{"formula": "V3Mo2", "sg": "I4/mmm", "case": "on the lattice of Ti3Mo2", "xc": "vdW-DF3-opt1", "average DOS within approximately ±0.2 eV of the Fermi level [states/eV per atom]": 1.126}
{"formula": "tetragonal WTa5", "sg": "P4/mmm, tetragonal", "xc": "r2SCAN meta-GGA", "average DOS within approximately ±0.2 eV of the Fermi level [states/eV per atom]": 1.069}